First-principles data

| formula | space group | method | result |
|---|---|---|---|
| monoclinic Y2Zr3Ge4 (yttrium zirconium germanide) | P21/c, monoclinic | r2SCAN | orbital-resolved DOS at EF for Y 4d (eV⁻¹ per Y atom) 0.72; orbital-resolved DOS at EF for Zr 4d (eV⁻¹ per Zr atom) 1.09; orbital-resolved DOS at EF for Ge 4s (eV⁻¹ per Ge atom) 0.008; orbital-resolved DOS at EF for Ge 4p (eV⁻¹ per Ge atom) 0.11 |
| orthorhombic CaFeAmO4 (calcium iron americium oxide) | Cmc21, orthorhombic | r²SCAN+U | conduction-band density-of-states effective mass 4.9 m0; 300 K effective density of conduction-band states NC 2.7e+20 per cm³; energy difference from the first conduction band to the next with the same spin 0.17 eV; opposite-spin CB edge relative to the overall CB minimum 1.34 eV; effective mass of holes 6.2 m0; m*_DOS,h 5.3 m0 |
| orthorhombic Cs2CoO3 (cesium cobalt oxide) | Cmce, orthorhombic | r2SCAN | site-averaged Co spin moment (incl. induced contributions) 4.53 μ_B |
| Ag2Se2O7 | C2/m | r²SCAN with spin–orbit coupling | valence-band spin-splitting energy 0.00 meV; α (VB spin splitting) 0.00 eV Å; spin splitting of the conduction band 0.00 meV; conduction band spin splitting parameter αc 0.00 eV Å |
| Cs4RbK3H8 | R-3m | r²SCAN+rVV10 | volume per atom 26.9 Å^3/atom |
| orthorhombic SrAuGe (strontium gold germanide) | Pmmm, orthorhombic | r2SCAN | minimum Ge–Ge interatomic distance 2.46 angstrom; Au–Ge nearest-neighbor distance 2.57 angstrom; Sr–Au nearest-neighbor distance 3.33 angstrom |
| trigonal BaZnMo2O8 (barium zinc molybdenum oxide) | P-3m1, trigonal | r2SCAN | formation enthalpy -2.34 eV atom⁻¹ |
| monoclinic O8PmS2Tl | C2/m, monoclinic | r2SCAN | S–O nearest-neighbor distance 1.45 angstrom; Pm–O nearest-neighbor distance 2.30 angstrom; Tl–O nearest-neighbor distance 3.00 angstrom |